DFT-PBEsol predicts that InYAl2N4 (P-42m) (+1% biaxial strain in the (110) plane) has an effective mass of electrons of 0.21 m_e. DFT-PBE predicts that NaAgS (I4/mmm) has an effective mass of electrons of 0.44 m_e. DFT-PBE gives ScAl3O6 (Pm) (cell parameters taken from GaAl3O6) an effective mass of electrons of 0.45 m_e. optB88-vdW gives Sc2AlN3 (Immm) (+1% equibiaxial strain in (001)) (remark: doubtful) an effective mass of electrons of 0.33 m_e. DFT-PBEsol gives BiInGa2O6 (R3) (strained +3.6% in shear between [1-100] and [0001]) an effective mass of electrons of 0.56 m_e. r2SCAN+D3(BJ) gives In4Ga4SSe7 (Pm) (uniaxially strained by -1.2% along [010]) an effective mass of electrons of 0.15 m_e. GLLB-SC predicts that high quartz (silicon(IV) oxide) (uniaxially strained by -3.6% along [1-100]) has an effective mass of electrons of 0.56 m_e. When SiO2 (amorphous) is measured, the electron mass is 0.5 m_e (film, tunnelling effective mass, thermally grown thin oxide, Fowler-Nordheim tunnelling). DFT-PBE predicts that a sheet of Sn3GeSSe7 (+1% biaxial strain in its plane) (remark: doubtful) has an effective mass of electrons of 0.36 m_e. DFT-PBE predicts that rock-salt burnt lime (P = 0.5 GPa) has an effective mass of electrons of 0.57 m_e. Experimentally, CaO (phase not stated) at ambient pressure has an electron mass of 0.68 m_e (700 to 800 K, polaron, Hall mobility). DFT (LDA) predicts that Na2CsScF6 (I4/m) has an effective mass of electrons of 0.58 m_e. rev-vdW-DF2 predicts that PbZrO3 (P4mm) has an effective mass of electrons of 0.32 m_e. DFT-r2SCAN predicts that ScAlN2 (P3m1) (remark: doubtful) has an effective mass of electrons of 0.81 m_e.